Within DFT (LDA), a selenium-for-sulfur substitution (SeS) in LuSBr (Pmmn, no. 59) (1 in 8) (remark: doubtful: it includes the strain energy of another functional's geometry) is found to have a substitution energy of 0.67 eV.
The (100) surface of YRuSi (P4/nmm) (10.4 Å film) was studied in DFT-HSE06 (remark: doubtful: it includes the strain energy of another functional's geometry), where its surface energy equals 1.88 J/m².
Within DFT-HSE06, a tungsten-for-hafnium substitution (WHf) in Hf2Si (I4/mcm, no. 140) (1 in 16) is found to have a substitution energy of 1.10 eV.
A (001) slab of Ga2Ir4SrGe4 (about 9 Å thick (on the ordered crystal's own axes), with Sn for the outermost Ge) was studied in mBEEF (remark: doubtful), where its density of states within about 0.2 eV of the Fermi level equals 0.354 states/eV per atom.
ZnNi6Ge (P4/mmm, no. 123) was studied in DFT (LDA), where its net moment equals 0.06 μB per atom.
The (100) surface of ScRuPtSn (I-4m2) (8.6 Å film) was studied in DFT-HSE06 (remark: doubtful: it includes the strain energy of another functional's geometry), where its surface energy equals 1.75 J/m².
The (0001) surface of Cs2TaBr6 (P-3m1) (6.3 Å film) was studied in DFT-HSE06 (remark: doubtful: it includes the strain energy of another functional's geometry), where its surface energy equals 0.02 J/m².
S substituting for O in CdO (Fm-3m) (1 in 16) was studied in HISS, where its density of states within about 0.4 eV of the Fermi level equals 0.000 states/eV per atom.